First-principles data

Q: What does scalar-relativistic PBE0 give for a pair of neutral Cs and Os atoms in vacuum (lowest electronic state found, relative to the separate atoms) (remark: not checked against measurements)?
A: The interaction energy ΔE_int at 0.9 Å is 520.5 eV, the interaction energy ΔE_int at 1 Å is 329.7 eV and the interaction energy ΔE_int at 1.1 Å is 210.5 eV.

Task: estimate the scalar-relativistic r2SCAN result for a pair of neutral Ni and Cd atoms in vacuum (lowest electronic state found, relative to the separate atoms) (remark: not checked against measurements).
Answer: interaction energy ΔE_int at 2.2 Å -0.342 eV and interaction energy ΔE_int at 2.4 Å -0.655 eV

Q: What does scalar-relativistic Hartree-Fock give for an isolated pair of neutral P and Xe atoms (lowest electronic state found, relative to the separate atoms) (remark: not checked against measurements)?
A: The interaction energy ΔE_int at 2 Å is 5.682 eV, the interaction energy ΔE_int at 2.2 Å is 3.745 eV, the interaction energy ΔE_int at 2.4 Å is 2.901 eV, the interaction energy ΔE_int at 2.6 Å is 1.936 eV, the interaction energy ΔE_int at 2.8 Å is 1.186 eV and the interaction energy ΔE_int at 3 Å is 0.717 eV.

Task: estimate the scalar-relativistic Hartree-Fock result for a pair of neutral Ni and Nb atoms in vacuum (lowest electronic state found, relative to the separate atoms) (remark: not checked against measurements).
Answer: interaction energy ΔE_int at 1.2 Å 43.44 eV, interaction energy ΔE_int at 1.3 Å 28.29 eV, interaction energy ΔE_int at 1.4 Å 19.25 eV, interaction energy ΔE_int at 1.5 Å 13.93 eV, interaction energy ΔE_int at 1.6 Å 10.44 eV and interaction energy ΔE_int at 1.8 Å 5.622 eV

Task: estimate the scalar-relativistic Hartree-Fock result for an isolated pair of neutral H and Os atoms (lowest electronic state found, relative to the separate atoms) (remark: not checked against measurements; lacks spin-orbit coupling, which matters here).
Answer: interaction energy ΔE_int at 1 Å 7.894 eV, interaction energy ΔE_int at 1.1 Å 3.961 eV, interaction energy ΔE_int at 1.2 Å 1.553 eV and interaction energy ΔE_int at 1.3 Å 0.123 eV

Task: estimate the scalar-relativistic MP2 result for a pair of neutral Si and Pd atoms in vacuum (lowest electronic state found, relative to the separate atoms) (remark: not checked against measurements).
Answer: interaction energy ΔE_int at 2 Å -3.679 eV

Q: What does scalar-relativistic LDA give for a pair of neutral Fe and Pd atoms in vacuum (lowest electronic state found, relative to the separate atoms) (remark: not checked against measurements)?
A: The interaction energy ΔE_int at 1.3 Å is 24.49 eV, the interaction energy ΔE_int at 1.4 Å is 13.86 eV, the interaction energy ΔE_int at 1.5 Å is 7.135 eV, the interaction energy ΔE_int at 1.6 Å is 2.680 eV, the interaction energy ΔE_int at 1.8 Å is -1.795 eV and the interaction energy ΔE_int at 2 Å is -3.246 eV.

Q: What does scalar-relativistic MP2 give for a pair of neutral Fe and Zr atoms in vacuum (lowest electronic state found, relative to the separate atoms) (remark: not checked against measurements; less sure, as one determinant describes the pair poorly; far from CCSD(T), as second order isn't enough)?
A: The interaction energy ΔE_int at 1.2 Å is 24.27 eV, the interaction energy ΔE_int at 1.3 Å is 8.545 eV, the interaction energy ΔE_int at 1.5 Å is -6.514 eV, the interaction energy ΔE_int at 1.6 Å is -8.579 eV and the interaction energy ΔE_int at 1.8 Å is -6.340 eV.

Q: What does scalar-relativistic CCSD(T) give for a pair of neutral Ar and Au atoms in vacuum (lowest electronic state found, relative to the separate atoms) (remark: not checked against measurements)?
A: The interaction energy ΔE_int at 1.6 Å is 12.18 eV, the interaction energy ΔE_int at 1.8 Å is 5.280 eV, the interaction energy ΔE_int at 2 Å is 2.343 eV, the interaction energy ΔE_int at 2.2 Å is 1.096 eV, the interaction energy ΔE_int at 2.4 Å is 0.543 eV and the interaction energy ΔE_int at 2.6 Å is 0.273 eV.

Task: estimate the scalar-relativistic MP2 result for a pair of neutral Br and In atoms in vacuum (lowest electronic state found, relative to the separate atoms) (remark: not checked against measurements).
Answer: interaction energy ΔE_int at 0.45 Å 3475.6 eV, interaction energy ΔE_int at 0.5 Å 2503.5 eV, interaction energy ΔE_int at 0.6 Å 1411.9 eV, interaction energy ΔE_int at 0.7 Å 852.0 eV, interaction energy ΔE_int at 0.8 Å 522.1 eV and interaction energy ΔE_int at 0.9 Å 318.4 eV

Q: What does scalar-relativistic PBE0 give for a pair of neutral Ne and S atoms in vacuum (lowest electronic state found, relative to the separate atoms) (remark: not checked against measurements)?
A: The interaction energy ΔE_int at 2.4 Å is 0.276 eV, the interaction energy ΔE_int at 2.6 Å is 0.124 eV and the interaction energy ΔE_int at 2.8 Å is 0.052 eV.

Task: estimate the scalar-relativistic r2SCAN result for an isolated pair of neutral Y and Lu atoms (lowest electronic state found, relative to the separate atoms) (remark: not checked against measurements).
Answer: interaction energy ΔE_int at 1.4 Å 38.08 eV, interaction energy ΔE_int at 1.5 Å 25.00 eV, interaction energy ΔE_int at 1.6 Å 16.37 eV, interaction energy ΔE_int at 1.8 Å 6.959 eV, interaction energy ΔE_int at 2 Å 2.459 eV and interaction energy ΔE_int at 2.2 Å 0.514 eV

Task: estimate the scalar-relativistic LDA result for a pair of neutral Si and Mn atoms in vacuum (lowest electronic state found, relative to the separate atoms) (remark: not checked against measurements).
Answer: interaction energy ΔE_int at 0.45 Å 969.4 eV, interaction energy ΔE_int at 0.5 Å 716.4 eV, interaction energy ΔE_int at 0.6 Å 418.5 eV, interaction energy ΔE_int at 0.7 Å 259.7 eV, interaction energy ΔE_int at 0.8 Å 158.9 eV and interaction energy ΔE_int at 0.9 Å 94.34 eV

Task: estimate the scalar-relativistic ωB97M-V result for a pair of neutral Mn and Te atoms in vacuum (lowest electronic state found, relative to the separate atoms) (remark: not checked against measurements).
Answer: interaction energy ΔE_int at 0.7 Å 639.6 eV, interaction energy ΔE_int at 0.8 Å 399.0 eV, interaction energy ΔE_int at 0.9 Å 258.3 eV, interaction energy ΔE_int at 1 Å 168.6 eV, interaction energy ΔE_int at 1.1 Å 109.3 eV and interaction energy ΔE_int at 1.2 Å 71.43 eV

Task: estimate the scalar-relativistic CCSD(T) result for an isolated pair of neutral Al and Tl atoms (lowest electronic state found, relative to the separate atoms) (remark: not checked against measurements; lacks spin-orbit coupling, which matters here).
Answer: interaction energy ΔE_int at 1.6 Å 11.05 eV, interaction energy ΔE_int at 1.8 Å 4.468 eV, interaction energy ΔE_int at 2 Å 1.275 eV, interaction energy ΔE_int at 2.2 Å -0.224 eV and interaction energy ΔE_int at 2.4 Å -0.856 eV

Q: What does scalar-relativistic MP2 give for a pair of neutral Sc and Kr atoms in vacuum (lowest electronic state found, relative to the separate atoms) (remark: not checked against measurements)?
A: The interaction energy ΔE_int at 2.6 Å is 0.609 eV, the interaction energy ΔE_int at 2.8 Å is 0.379 eV, the interaction energy ΔE_int at 3 Å is 0.243 eV, the interaction energy ΔE_int at 3.25 Å is 0.135 eV and the interaction energy ΔE_int at 3.5 Å is 0.066 eV.